- ZnCdBi<sub>4</sub>O<sub>12</sub> in Pm: SCAN (remark: doubtful: it includes the strain energy of another functional's geometry) ZnBi<sub>2</sub>O<sub>6</sub>–CdBi<sub>2</sub>O<sub>6</sub> mixing energy (Pmn21 endmembers as reference) 7.392 meV/atom